LAK + defect scattering theory run on cubic CoSi2 (cobalt disilicide) (space group Fm-3m, no. 225), magnesium atom occupying a silicon lattice site (remark: not checked against measurements) finished: specific residual resistivity (dilute limit) = 8.00 μΩ cm per at.%
HSE06 on r²SCAN geometries run on 3C-SiC (F-43m) with N on 3.12% of the Si sites (1.5×10²¹ cm⁻³), periodic array of neutral dopants, at the undoped r2SCAN lattice, site symmetry 3m, no spin-orbit coupling (remark: not checked against measurements; the valence band edge is ill-defined) finished: shift of the lowest minority-spin VBM-derived level upon doping = -0.639 eV, minority-spin spectral weight of the lowest VBM sublevel = 11 %, ΔE on doping, 2nd-lowest split VBM level (minority spin) = -0.012 eV, host VBM character of the second-lowest VBM-derived minority-spin level = 64 %, shift on doping of the third-lowest level into which the valence band edge splits (minority spin) = 0.630 eV, spectral weight of the third-lowest level into which the valence band edge splits (minority spin) = 21 %
r²SCAN+rVV10 run on tetragonal (P42/nmc) Hf0.5Zr0.5O2 with Sn on 6.25% of the cation sites and uncompensated vacancies on 3.12% of the O sites, stress-free, one quasi-random Hf15Zr15Sn2O62 cell (remark: not checked against measurements) finished: arithmetic mean of the Voigt and Reuss bulk moduli = 188 GPa, G_H = 59 GPa
harmonic transition-state theory on r²SCAN+rVV10//rev-vdW-DF2 run on the reaction Rh(acac)(CO)2* → Rh(CH3C(O)CHC(CH2)O)(CO)2* + H* on Rh(111) precovered with 1.3 acac per nm², 1.57 nm² cell, acac: acetylacetonate (remark: the same calculation in rev-vdW-DF2 missed its lab check on clean surfaces' barriers; the slab's lower magnetic state isn't used; may be too fast, as any rise to the separated fragments isn't counted) finished: base-10 logarithm of the forward reaction rate constant in s⁻¹ at 200 °C = 9.4, base-10 logarithm of the forward reaction rate constant in s⁻¹ at 300 °C = 10.0, base-10 logarithm of the forward reaction rate constant in s⁻¹ at 400 °C = 10.4, log10 of the unblocked reaction probability per gas-surface encounter at 300 °C (no blocking by the layer) = 0.0
HSE run on monoclinic gallium oxide, scandium–vacancy defect pair (Sc_{Ga}–V_{Ga}), in the lowest-energy configuration along its migration path (remark: depends on the cell's size; a rival form or path lies close; not checked against measurements) finished: relaxation volume (charge state -3, electron reservoir at the VBM) = 9.1 Å3, relaxation volume ΔV_rel of the -3 charge state, Fermi energy at the conduction band edge = -13.1 Å3
r²SCAN+rVV10 run on bare Ru(0001) slab, MoCl5 adsorbed on a full inhibitor layer of acetic acid (bound by AcOH → C2H3O2* + ½ H2; 7.6 per nm²), 1.57 nm² supercell (remark: not checked against measurements; the adsorbed precursor is ionized, so this holds only at about one per cell) finished: energy change on adsorption of the intact molecule (negative if bound) = -1.66 eV
HSE06-D3(BJ)//r²SCAN+rVV10 run on 4H-polytype SiC, (0001) surface with bilayer steps, remaining dangling bonds terminated by H, reaction SiH2Cl* + H* → SiH2* + HCl(g) (elimination from an adsorbed fragment; the group's Cl leaves with the other site's H) at an atom of a step's edge and the lower terrace's nearest (C-SiH2Cl and Si-H), 2.62 nm² surface cell (remark: not checked against measurements; the reference surface relaxed to a lower form) finished: energy change of reaction, final state = separated products = 1.55 eV, E_rxn, adsorbed final state, no desorption = 1.34 eV, product desorption energy = 0.21 eV
GGA-PBEsol run on Zn/Ta co-doped rocksalt GaN with 33.3% Zn and 16.7% Ta on the cation sites, 0 GPa, Ga24Zn16Ta8N48 quasirandom supercell, single configuration (remark: not checked against measurements) finished: a lattice parameter = 4.306 Å
PBEsol on r²SCAN+rVV10 geometries run on rutile TiO2 with 1 Si for Ti in 8 formula units, (110) film clamped to the lattice of RuO2, space group P1, the ideal rutile cell's axes a ≤ b (remark: not checked against measurements; for one orientation of the dopants) finished: average Born effective charge of O along the a axis = -2.94 e, ⟨Z*_bb⟩ of O = -2.95 e, average Born effective charge of O along the c axis = -3.30 e
transition-state theory on HSE06-D3(BJ)//r²SCAN+rVV10 run on (10-10) surface of AlN with one NH2 group on each outermost aluminum atom and one hydrogen atom on each outermost nitrogen atom, reaction N-AlMe2* + NH2 → N-AlMe(CH2)* + NH3 (hydrogen abstraction by a radical; following N-H* + AlMe3 → N-AlMe2* + CH4; the grafted Al is bonded to one N and one NH2 of the surface), 0.93 nm² supercell (remark: not checked against measurements) finished: log10 reaction rate (s⁻¹ per free site, from the gas, 1 Torr, 100 °C) = 2.9, log10 reaction rate (s⁻¹ per free site, from the gas, 1 Torr, 200 °C) = 2.9, log10 reaction rate (s⁻¹ per free site, from the gas, 1 Torr, 300 °C) = 3.0, log10 reaction rate (s⁻¹ per free site, from the gas, 1 Torr, 400 °C) = 3.1, base-10 logarithm of the forward reaction rate constant (s⁻¹) from the adsorbed complex at 100 °C = 9.4, base-10 logarithm of the forward reaction rate constant (s⁻¹) from the adsorbed complex at 200 °C = 9.7
DD-PBE0 on HSE06 geometries run on β-silicon nitride, carbon atom occupying a silicon lattice site, charge -1, spin 1/2, about C1 symmetry, nucleus: Si with 4 N at 1.73 to 1.75 Å, 2.71 Å from the atom with the most spin (remark: this charge is never the stable one) finished: local spin population from Voronoi analysis = 0.017 electrons
scalar-relativistic r²SCAN run on an isolated pair of neutral Kr and Cs atoms, lowest electronic state found, classical scattering by the repulsive part of the potential, Kr striking Cs at rest, by laboratory energy (remark: not checked against measurements) finished: cross-section for nuclear stopping at an energy of 163 eV = 472 eV Å², cross-section for nuclear stopping at an energy of 489 eV = 827 eV Å², cross-section for nuclear stopping at an energy of 1631 eV = 1450 eV Å², cross-section for nuclear stopping at an energy of 4892 eV = 2270 eV Å²
rev-vdW-DF2 run on reaction Al(C2H5)3* → Al(C2H5)2* + C2H5* on Al/Ni-terminated NiAl(110) precovered with 4.3 CO per nm², surface cell area 0.94 nm² (remark: this method missed its lab check on clean surfaces' barriers) finished: transition-state energy relative to the gas-phase reactant = -1.02 eV, ΔΔE_TS (covered − clean, each vs. gas phase) = -0.04 eV
BEEF-vdW on rev-vdW-DF2 geometries run on uncoated TiN(100) substrate, ordered monolayer of the phosphonic acid C8H19O3P (R-PO(OH)2 → RPO3* + H2, R = octyl) (remark: not checked against measurements; a small difference, which magnifies errors) finished: incremental reaction energy per added molecule (3.20 → 3.74 nm⁻², negative if exothermic) = -0.2 eV, incremental reaction energy per added molecule (3.74 → 4.48 nm⁻², negative if exothermic) = -1.8 eV
r²SCAN run on amorphous In-Ga-Zn-O (In:Ga:Zn = 1:4:1), In atom (neighbours O at 2.13, 2.17, 2.20, 2.23, 2.29 and 2.44 Å; nearest metal Ga at 3.29 Å; 5.29 Å from the defect) at an O vacancy (charge +1; the missing O was bonded to 3 Ga; nearest metals Ga at 1.7 Å, Ga at 2.1 Å, Ga at 2.4 Å, Ga at 3.4 Å and In at 3.6 Å) (remark: not checked against measurements; a learned potential made the glass; this method's Ga and In couplings were 30 to 70% too small in two measured radicals; the isotropic part lacks core polarization; this form is never the stable one in HSE06) finished: Fermi contact term for ¹¹⁵In = 68.6 MHz, ¹¹⁵In HFCC (smallest-magnitude principal component) = 66.4 MHz, principal hyperfine parameter A_ii of ¹¹⁵In (second largest in magnitude) = 66.5 MHz, ¹¹⁵In HFCC (largest-magnitude principal component) = 72.8 MHz
r²SCAN run on YNi2B2C (space group I4/mmm), r2SCAN structure finished: product of bulk resistivity and electron mean free path for current along a, with constant mean free path = 9.31 ×10⁻¹⁶ Ω m², ρλ along the c axis at constant λ = 11.2 ×10⁻¹⁶ Ω m², resistivity times electron mean free path (same λ for all states, from the directional mean of the conductivity) = 9.87 ×10⁻¹⁶ Ω m²
LDA run on perovskite BaTiO3:Hf (4 Hf_Ti per 8 f.u.), Cc structure, single quasi-random supercell, no applied stress, pseudo-cubic axes a, b, c from shortest to longest (remark: the same calculation in PBEsol on the r2SCAN+rVV10 structure missed its lab check) finished: aa component of the electronic dielectric tensor = 5.33, electronic dielectric constant ε_∞ along b = 5.30, high-frequency dielectric constant along c = 5.30
r²SCAN+rVV10//rev-vdW-DF2 run on surface reaction CH3OH(ads) + F(ads) → CH3O(ads) + HF(ads) on Mo(321) (remark: not checked against measurements) finished: reaction energy with each species adsorbed separately = 0.50 eV
ωB97M-V//ωB97X-D3(BJ) run on gaseous CoO(OH)2, name: dihydroxooxocobalt finished: spin multiplicity of the lowest electronic state = 4
HSE run on cubic MgO (magnesium oxide) (space group Fm-3m, no. 225), oxygen divacancy (V_{O}–V_{O}), lowest formation energy configuration for each q (remark: the pair may not be bound; a doubtful electronic state; not checked against measurements) finished: (2+/1+) double donor level above the valence band = 3.29 eV, pressure coefficient of the (+2/+1) transition level relative to the valence band maximum = -15 meV/GPa, d(E_C − E_T)/dp, +2/+1 level = 79 meV/GPa
PBE0-D3(BJ)//ωB97X-D3(BJ) run on the gas-phase ion-pair formation e⁻ + MoI3 → MoI2⁺ + I⁻ + e⁻ (remark: not checked against measurements) finished: thermodynamic threshold (T = 0 K) = 7.76 eV
B3LYP-D4/C-PCM run on first intermediate in the aqueous cleavage of the Si-N bond of SiF3-N(SiH3)2 (a cluster model of silicon nitride) by F⁻, 3 further explicit waters, etchant at 1 mol/L, associative path; at this point: adduct finished: Si-N bond distance (bond to the leaving group) = 1.734 Å
r²SCAN + a Boltzmann size-effect model run on LiIrGa2 (space group Fm-3m), averaged over orientations, single crystal with fully diffuse surfaces (remark: not checked against measurements; its bulk resistivity comes from a calculation that missed its lab check) finished: square-wire resistivity at 295 K and 5 nm linewidth = 33.8 μΩ·cm, square-wire resistivity at 295 K and 10 nm linewidth = 25.4 μΩ·cm, square-wire resistivity at 295 K and 20 nm linewidth = 21.3 μΩ·cm, square-wire resistivity at 295 K and 50 nm linewidth = 19.0 μΩ·cm
DD-PBE0 run on a-InGaZnO (In:Ga:Zn = 3:1:1) with one O atom replaced by N, E_F − E_CBM = 0, vs. ½N2 and ½O2 (remark: a learned potential made the glass; not checked against measurements, and a related check on crystals missed) finished: standard deviation of the site-dependent formation energy for the charge state q = +1 = 0.50 eV, standard deviation of the site-dependent formation energy for the charge state q = -1 = 0.23 eV
ωB97M-V//ωB97X-D3(BJ) run on the gas-phase dissociation SiMe2Ph⁻ → SiMePh⁻ + CH3 (remark: not checked against measurements) finished: 0 K dissociation energy = 2.99 eV
HSE06 on r²SCAN geometries run on cubic GaSb (gallium antimonide) (space group F-43m, no. 216), slip by 1/2[110] on (001), interlayer distance across the slip plane: 1.53 Å (remark: not checked against measurements) finished: unstable stacking-fault energy, relaxed only along the normal = 1675 mJ/m²
PBE0-D3(BJ) on r²SCAN+rVV10 geometries run on La2Si2O7 in the amorphous state, reaction Si-O + H2O → Si-OH + H-O of one molecule with one Si-O bond, avg. over 3 typical bond sites (remark: barely checked against measurements; a learned potential made the glass; probably about 0.2 eV too low, to judge by coupled cluster on molecules; the search is unsure in glasses with a metal; at some sites the attacked bond doesn't fully break; a higher saddle may lie on the way; at some sites a higher saddle may lie on the way) finished: barrier height ΔE‡ relative to the infinitely separated molecule and glass = 1.21 eV
RPBE run on the hcp Ru(0001) / 6 atomic planes of O-terminated rutile RuO2(100) / hcp Ru(0001) junction, listed from the bottom up, matched at 12:5:12 surface cells, strained by up to 3%, close-packed rows parallel (remark: the same calculation in r2SCAN missed its lab check; an idealized interface; a layer is distorted or partly rebuilt) finished: adhesion energy per unit area at the upper Ru/RuO2 interface = 1.44 J/m2
r²SCAN+rVV10 run on bare wurtzite ZnO(10-10), etch step PF3(g) → F (on 2 Zn) + PF2 (on 1 O and 1 Zn) (PF3 breaking its P-F bond), 1.34 nm² cell finished: zero-point vibrational energy (ZPVE) contribution to the reaction energy from isolated reactants to product = 0.01 eV
PBE0-D3(BJ)/SMD//B3LYP-D4 with 12 explicit outer waters run on the aqueous equilibrium [VO2F2]⁻ + HF + H2O ⇌ [VOF3(OH)(H2O)]⁻ (remark: not checked against measurements, and ωB97M-V/SMD's mean absolute error on binding constants is 1.8 log units) finished: decadic logarithm of K_eq at 25 °C = -2.9
transition-state theory on r²SCAN+rVV10 run on bare Pt(111) slab, reaction MoCl5 → MoCl4* + Cl* at a full inhibitor layer of acetic acid (bound by AcOH → C2H3O2* + ½ H2; 7.2 per nm²), less one molecule per cell,, 1.67 nm² surface unit cell, gas-phase pressure of 10 Pa (remark: not checked against measurements; each molecule is taken to wait as the bound ion; the adsorbed precursor is ionized, so this holds only at about one per cell; the inhibitors move aside, over an unknown barrier; the product can fall back, so it assumes a further step that takes 1 s; with estimated vibrations) finished: log10 of the net turnover frequency in s⁻¹ at 250 °C, neglecting competing reactions = -14.0, log10 of the net turnover frequency in s⁻¹ at 400 °C, neglecting competing reactions = -12.6, log10 of the net turnover frequency in s⁻¹ at 550 °C, neglecting competing reactions = -12.7
G0W0@r²SCAN + r²SCAN relaxation energies run on zinc blende gallium arsenide, zinc interstitial (remark: a lower state may be missing; spin-orbit coupling matters here, and is left out; not converged with the cell's size; not checked against measurements) finished: (2+/1+) double donor level above the valence band = 1.00 eV, (1+/0) donor level above the valence band = 1.27 eV